First-principles data

aqueous conversion of [Mg(C2H6O7P2)(H2O)4] (octahedral, singlet, ligand bound by 2 phosphoryl O, protonated at alcohol O and phosphoryl O ×2) to [Mg(C2H6O7P2)(H2O)3] (octahedral, singlet, ligand bound by 1 alcohol OH and 2 phosphoryl O, protonated at coordinated alcohol O and phosphoryl O ×2), balanced by liquid water; ligand, in any protonation state: 1-hydroxyethane-1,1-diphosphonate by ωB97M-V/SMD//B3LYP-D4 with no outer waters (remark: not checked against measurements) → standard ΔG at 25 °C 5.9 kJ/mol
hydrogen-covered silicon (001) 2×1 surface, reaction Ge2H6(g) + H* → GeH3* + GeH4(g) (exchange with a surface group; the molecule's Ge atom gives one of its own H atoms to the leaving group, and takes the surface's) at a surface Si atom, A = 2.36 nm² per surface cell by r2SCAN+rVV10 → Ge-Si internuclear distance across the new bond in the optimized product structure 2.37 Å, Ge-H internuclear distance across the new bond in the optimized product structure 1.53 Å
interstitial N at the (131) twin boundary in C54 TiSi2, one solute atom per 0.73 nm², with a the shortest axis and c the longest by RPBE (remark: not checked against measurements) → Rice-Wang change in work of separation per solute atom, solute left in its as-cleaved position (negative if embrittling) -0.90 eV
Ti(NMe2)4 adsorbed on Ge(100)-(2×1), with one Cl on each dimer atom, non-dissociative adsorption, θ = 0.78 nm⁻² by r2SCAN+rVV10 (remark: the gap nearly closes, so it's sensitive to the cell and method; at best metastable, as a reacted form is lower in r2SCAN+rVV10) → min. nonbonded d(Ti···Cl), Ti in adsorbate, Cl in surface 3.95 Å, largest change in Ti–N bond distance upon adsorption 0.015 Å
amorphous indium gallium zinc oxide with an atomic ratio of In:Ga:Zn = 4:1:1, O atom (bonded to 1 In, 1 Ga and 1 Zn; 2.84 Å from the defect) at an O vacancy (charge +2; the missing O was bonded to 1 In, 1 Ga and 2 Zn; nearest metals In at 2.3 Å, Zn at 2.4 Å, Zn at 2.5 Å, Ga at 3.1 Å and Zn at 3.2 Å) by HSE06 on r2SCAN geometries (remark: such values missed their lab check; a learned potential made the glass; includes a lasting rearrangement of the glass) → oxygen-17 quadrupolar coupling C_Q 4.30 MHz
clean anatase TiO2(101) surface, ordered monolayer of the amine C10H6F17N (R-NH2 → RNH2*, R = 1H,1H,2H,2H-perfluorodecyl), 1-molecule cell, 2.58 molecules/nm² by BEEF-vdW on rev-vdW-DF2 geometries (remark: this kind of calculation missed its lab check; such changes were mostly too negative) → work function change upon coating (vacuum level shift, no band bending) -1.23 eV
clean molybdenum (110) versus OH-terminated amorphous SiO2 (4.1 OH/nm²), initial uptake of dicarbonyl(cyclopentadienyl)(ethyl)ruthenium with no inhibitor, p_precursor = 10 Pa by transition-state theory on r2SCAN+rVV10 (no better than guessing on published processes) (remark: this method missed its lab check on sticking probabilities; first steps on ideal surfaces, not a film's selectivity; one patch of a glass that a learned potential made; the slab has a lower form; this approach missed its lab check on selectivity; uptake on Mo(110) may be too high; uptake on SiO2 is rough) → log10[uptake rate on Mo(110) / uptake rate on SiO2] at 150 °C 6.3, log10[uptake rate on Mo(110) / uptake rate on SiO2] at 250 °C 6.1, log10[uptake rate on Mo(110) / uptake rate on SiO2] at 350 °C 5.9
beta-N4Si3, Y-for-Si substitution (YSi), most stable geometry for each charge state by HSE06 hybrid DFT (remark: not checked against measurements) → Ω_rel for q = +1 with EF at the valence-band maximum 8.2 Å^3, relaxation volume (charge state +1, electron reservoir at the CBM) 10.4 Å^3
SOCl2 on amorphous HfO2 with 6.7 OH/nm², coverage 0.84 per nm², reacted: split into SO2Cl (with O from the surface, on Hf) and Cl (on Hf), 1 S-Cl bond opened by HSE06-D3//r2SCAN+rVV10 (remark: not checked against measurements; one small patch, and a learned potential made the glass; other products may be lower) → reactive adsorption energy from the gas (negative if exothermic) -2.10 eV
the reaction CH3N(CH2)CH2CN(CH)CH3* → CH3N(CH)CH2CN(CH)CH3* + H* on Al/Co-terminated CoAl(110) by rev-vdW-DF2 (remark: not checked against measurements) → reaction energy at infinite separation of the adsorbed species -0.11 eV
a-Al2O3 (7.2 OH/nm²), reaction O-H* + Ru(EtCp)2 → O-Ru(EtCp)* + EtCpH (Ru(EtCp)2 = bis(ethylcyclopentadienyl)ruthenium) at a full inhibitor layer of acetic acid (bound by AcOH + OH* → C2H3O2* + H2O; 5.4 per nm²), A = 1.11 nm² per cell by optB88-vdW//r2SCAN+rVV10 (remark: not checked against measurements; crowded by its periodic images; from a constrained structure, not a true saddle; one patch of a glass that a learned potential made; the reference layer relaxed to a lower form; the slab has a lower form) → activation energy from the adsorbed state 6.04 eV
interstitial H near the interface of pseudomorphic Al0.25Ga0.75N on GaN(0001), 2.5 Å into the GaN from interface 2, the N face, (000-1), of GaN against Al0.25Ga0.75N, bonded to 1 N at charge +1, bonded to 3 Ga at charge -1 by HSE06 hybrid DFT (remark: one site in one model) → net magnetic moment (spin only) in charge state 0 1 Bohr magnetons, net atomic charge on the H atom from IAO population analysis, charge state 0 0.05 e, maximum Hirshfeld spin moment on a single atom (H), charge state 0 0.36 Bohr magnetons
In2O3 in the amorphous state, O atom (bonded to 4 In; 2.60 Å from the defect) at interstitial H (charge -1; as H on metal; nearest metals In at 1.8 Å, In at 1.9 Å, In at 3.2 Å, In at 3.3 Å and In at 3.4 Å) by HSE06 on r2SCAN geometries (remark: such values missed their lab check; a learned potential made the glass; usually not the lowest form at this charge; includes a lasting rearrangement of the glass; the sign means little, as η is near 1) → oxygen-17 quadrupolar coupling C_Q 1.46 MHz
an O vacancy in amorphous In-Ga oxide (In:Ga = 3:1) by HSE06 (relaxed in HSE06) + transition-state theory with r2SCAN prefactors (remark: a learned potential made the glass; not checked against measurements) → σ(Ea) of the defect diffusivity across samples, q = +2, T = 100–400 °C 0.20 eV
the reaction SiI3OC(CH3)(CHC(CH3)(O))* → SiI2OC(CH3)(CHC(CH3)(O))* + I* on Ru/Si-terminated CsCl-type RuSi(110) by optB88-vdW//rev-vdW-DF2 (remark: the same calculation in rev-vdW-DF2 missed its lab check; it probably has a faster way to split) → transition-state energy referenced to the vapour-phase reactant -1.55 eV
clean Si0.75Ge0.25(001)-(2×1) strained to Si (−1.0%), reaction SiH2Cl2(g) → SiHCl2* + H* (dissociative adsorption) at the two atoms of one dimer (bare Si and bare Si), A = 2.36 nm² per surface cell by rev-vdW-DF2//r2SCAN+rVV10 (remark: not checked against measurements; one random arrangement of the alloy) → adsorption energy before reaction (negative if bound) -0.37 eV, reaction energy with the separated reactants as the zero of energy, to the product -2.19 eV
hydroxylated β-Ga2O3(010) (5.8 terminal and 5.8 bridging OH/nm²) after adsorption of 2.9 HCl/nm², surface area of 1.37 nm² per cell by HSE06//r2SCAN+rVV10 → shift of the vacuum level from the unmodified surface, relative to the potential deep in the slab 0.42 eV
amorphous indium gallium zinc oxide with an atomic ratio of In:Ga:Zn = 1:3:2, In atom (bonded to 5 O; 3.22 Å from the defect) at interstitial H (charge -1; as H on metal; nearest metals Zn at 1.7 Å, In at 1.8 Å, Ga at 2.8 Å, In at 3.2 Å and Zn at 3.2 Å) by LAK on r2SCAN geometries (remark: such values missed their lab check, which had only other elements; a learned potential made the glass; the structure isn't a minimum in HSE06; usually not the lowest form at this charge) → ¹¹⁵In nuclear quadrupole coupling constant (C_Q) 376 MHz
gallium zinc oxide (amorphous, 1 Ga per 1 Zn), Zn atom (neighbours O at 1.94, 1.95 and 2.03 Å; H at 1.61 Å; nearest metal Ga at 3.05 Å; 1.61 Å from the defect) at an O vacancy holding one H (charge +1; as H on metal; the missing O was bonded to 2 Ga and 1 Zn; nearest metals Zn at 1.9 Å, Ga at 2.1 Å, Ga at 2.2 Å, Ga at 3.2 Å and Zn at 3.2 Å) by r2SCAN meta-GGA (remark: not checked against measurements; a learned potential made the glass; without the cell's charged background, about 0.2 eV higher per unit of positive charge; with the core hole its sign may differ) → Zn 1s binding energy shift in the initial-state approximation, relative to the Zn mean in the pristine film 0.40 eV, Zn 1s binding energy shift without final-state effects, relative to the same atom in the absence of the defect 0.31 eV
the gas-phase reaction ZnH(CF3) → Zn(CF3) + H by CCSD(T)//PBE0-D3(BJ) → enthalpy of bond dissociation at 298 K 339.6 kJ/mol
BN in F-43m, no. 216, (111) ISF, normal strain of +3% across the plane (positive = tensile), σ⊥ held at the resulting value and its work included, one per 49 Å in a periodic cell by TASK on r2SCAN geometries (remark: not checked against measurements; a shift away from the gap comes only from the repetition) → calculated band-gap shrinkage -0.001 eV, valence band maximum relative to that of the perfect crystal 0.036 eV, conduction band minimum relative to that of the pristine bulk 0.036 eV
NTi in Fm-3m, no. 225, (111) biaxial tension, equal in-plane strains, zero out-of-plane normal stress by r2SCAN meta-GGA (remark: not checked against measurements; approximate; only a few wavevectors were tested) → soft-phonon-limited theoretical strength (true stress) 39.3 GPa, in-plane equibiaxial strain ΔL/L0 at which the lattice first becomes unstable 8.7 %
hexagonal La2O3 in P-3m1, no. 164, Ti-for-La substitution (TiLa), charge +1, atom: O with 5 La at 2.43 to 2.81 Å, 3.5 Å from the defect by PBEsol ΔSCF on r2SCAN geometries (remark: such values missed their lab check) → O 1s core-level shift relative to the same site in the perfect crystal -0.16 eV, O 1s binding energy minus its site-averaged value in the defect-free lattice -0.42 eV
the gas-phase dissociative ionization e⁻ + WOCl4(OH2) → WOCl4⁺ + H2O + 2 e⁻ by r2SCAN-D4//ωB97X-D3(BJ) (remark: not checked against measurements) → thermodynamic threshold energy at 0 K 10.81 eV
HfO4Zr in Pc, no. 7, Cu interstitial migration, an ordered alloy, path: the lowest for long-range travel along one line, charge +2 by DFT (PBEsol) (remark: a rival form or path lies close; the supercell may bias an open shell's anisotropy; not checked against measurements) → lowest eigenvalue of the saddle-point elastic dipole tensor relative to the orientation-averaged ground state (positive for lattice expansion) -3.4 eV, ΔP2 (ΔP1 ≤ ΔP2 ≤ ΔP3), principal values of the saddle-point elastic dipole minus the orientation-averaged ground-state dipole, positive = expansive 0.7 eV, ΔP_max, largest principal elastic dipole of the transition state after subtracting the orientation-averaged ground-state dipole (positive for dilatation of the crystal) 10.5 eV
gaseous Si(NH2)(NMe2)2, name: amidobis(dimethylamido)silicon by ωB97X-D3(BJ) → Si(center)–N(ligand) distance 1.734 Å, smallest nitrogen–silicon–nitrogen angle 108 degrees, largest N–Si–N bond angle 109 degrees
gas-phase reaction SnMe3(NHMe) → SnMe3 + NHMe by PBE0-D3(BJ) → r(Sn-N), leaving ligand, reactant geometry 2.042 Å, total Wiberg-Mayer bond order to the dissociating ligand 0.81, inverse compliance constant of the breaking bond 252 N/m, net Bader charge on the leaving group in the reactant -0.57 e, electronic bond dissociation energy without fragment relaxation 296 kJ/mol
BHF2(ads) on Mo(110) by rev-vdW-DF2 → minimum bond length from adsorbed-species fluorine to surface molybdenum 2.41 Å, minimum bond length from adsorbed-species boron to surface molybdenum 2.29 Å, minimum bond length from adsorbed-species hydrogen to surface molybdenum 1.91 Å, F–B bond distance in the adsorbate 1.41 Å, B–H bond distance in the adsorbate 1.32 Å
Cl-loss channel forming SbBr⁻ in DEA to gaseous SbClBr by PBE0-D3(BJ)//ωB97X-D3(BJ) (remark: not checked against measurements) → thermodynamic threshold energy at 0 K 1.67 eV
rutile O2Sn, Fe-for-Sn substitution (FeSn), charge -1, spin 5/2, about D2h symmetry, nucleus: Sn with 6 O at 2.05 to 2.07 Å, 4.76 Å from the atom with the most spin, mean of 4 alike by r2SCAN on HSE06 geometries (remark: the isotropic part lacks core polarization) → ¹¹⁹Sn isotropic hyperfine parameter 0.71 MHz, axial component b of the tin-119 hyperfine tensor (A∥ = A_iso + 2b) -0.25 MHz
the aqueous cleavage of the Ga-O bond of [Ga(OH)3-OSi(OH)3]⁻ (a cluster model of a silicate of Ga) by HF, 3 further explicit waters, etchant at 1 mol/L, a path on which the metal first binds the new group by ωB97M-V/C-PCM//B3LYP-D4 (remark: this method missed its lab check; the metal has fewer neighbors than in many solids, so may react far more easily than its film; the metal may hold too few waters; ωB97M-V's barriers on metals are below measured ones; forms with a further bridge, which can be much lower, were left out) → free energy of activation ΔG_act (25 °C, max. rise from reactants or any prior minimum) 55.2 kJ/mol, log10(k_Eyring/s⁻¹) per bond at 25 °C with 1 mol/L etchant 3.1
breakdown of Ir(PF3)2 already adsorbed on Al/Ir-terminated IrAl(110) into Ir(PF3)* and PF3* by harmonic transition-state theory on optB88-vdW//rev-vdW-DF2 (remark: the same calculation in rev-vdW-DF2 missed its lab check on barriers; an earlier saddle may be higher) → 200 °C forward rate constant, log10(k/s⁻¹) -0.8, 300 °C forward rate constant, log10(k/s⁻¹) 1.5, 400 °C forward rate constant, log10(k/s⁻¹) 3.1, lg(k_rev/s⁻¹) at 300 °C, site-normalised, unit coverages 2.5